Computed values

According to DFT-r2SCAN, an O atom (bonded to 2 In and 2 Zn; 3.89 Å from the defect) at interstitial H (charge +1; as a hydroxyl; nearest metals Ga at 2.4 Å, In at 2.7 Å, Zn at 2.9 Å, In at 2.9 Å and Zn at 3.2 Å) in amorphous InGaZnO4 of low density (4.75 g/cm³) (remark: not checked against measurements; a learned potential made the glass; without the cell's charged background, about 0.2 eV higher per unit of positive charge; with the core hole its sign may differ) has an O 1s XPS binding energy shift (initial-state approximation) referenced to the mean of all O sites in the defect-free film of 0.42 eV and an initial-state oxygen 1s core-electron binding energy minus that of the same atom without the defect of 0.23 eV.